First-principles data

Within HSE06, a substitutional C impurity at the P site ($\mathrm{C_{P}}$) (6-fold site) in TiCo$_{6}$P$_{4}$ [P$\bar{6}$m2, no. 187] (1 in every 12 substituted) is found to have a substitution energy E$_{sub}$ of 2.84 eV.
Within LDA, a substitutional Se impurity at the S site ($\mathrm{Se_{S}}$) in stannite Cu$_{2}$HgGeS$_{4}$ [I$\bar{4}$2m, no. 121] (1 in every 16 substituted) (remark: doubtful: it includes the strain energy of another functional's geometry) is found to have a substitution energy E$_{sub}$ of 0.70 eV.